r²SCAN molecular dynamics predicts that a PKA on the Al sublattice of aluminium antimonide [F-43m, cubic] (individual trajectory, 144-atom cell, T = 0 K, struck atom bound to 4 Sb atoms and given 24.8 eV of kinetic energy, directed about 3° from [-1-1-1] and 68° from the direction of a bonding partner, Sb atom 4.6 Å forward along the recoil axis at a lateral offset of 2.3 Å) (remark: may depend on the cell's size, as an interstitial ended nearer an image of its vacancy) has a number of surviving Al vacancies of 1, a number of surviving Sb vacancies of 0.00, a final N_int + N_off-site + N_antisite of 1, a number of replacement atoms (excluding antisites) of 1 and a final distance of the primary recoil atom from its original lattice site of 2.7 Å.